Computed values

Formula  Symmetry  System  Functional  Average electron effective mass [m₀]
Cd<sub>7</sub>S<sub>3</sub>Se<sub>2</sub>Te<sub>2</sub>  Imm2, No. 44  -0.5% biaxial strain in the (010) plane  PBE+D3(BJ)  0.07